Calculated properties

Crystal & Method & Remark & Result \\
\hline
Pm-3m Ba3SnO(110) on Cc Cu2SnS3(010) & r2SCAN+rVV10 with HSE06 band edges & this method failed a lab check: a barrier's change between two metals on one substrate & Φ$_{Bn}$ -0.0765 eV; Φ$_{Bp}$ 0.679 eV \\
Sb (0001) bonded to Nb$_{2}$O$_{5}$ (110) & r2SCAN+rVV10 with HSE06 band edges & - & Φ$_{Bn}$ 1.46 eV \\
cubic SrHg (100)/rhombohedral CuCrO$_{2}$ (1$\bar{1}$02) interface & r2SCAN+rVV10 with HSE06 band edges & this method failed a lab check: a barrier's change between two metals on one substrate & Φ$_{Bn}$ 1.51 eV; Φ$_{Bp}$ 1.75 eV \\
amorphous Ta0.7La0.3O1.34N0.57 on 4H-SiC & r2SCAN with hybrid band edges & a learned potential made the glass; this method failed a lab check: barrier for electrons & conduction-band offset (insulator minus the semiconductor) -0.291 eV \\